{"formula": "amorphous-phase InGaZnO₄", "case": "O atom (bonded to 1 In and 2 Zn; 3.53 Å from the defect) at interstitial H (charge +1; as a hydroxyl; nearest metals Ga at 2.5 Å, Zn at 2.5 Å, Zn at 2.5 Å, Zn at 2.6 Å and Ga at 3.0 Å)", "xc": "DFT-r2SCAN", "remark": "such values missed their lab check; a learned potential made the glass", "¹⁷O quadrupolar coupling constant C_Q [MHz]": 3.30, "quadrupole asymmetry parameter η": 0.37}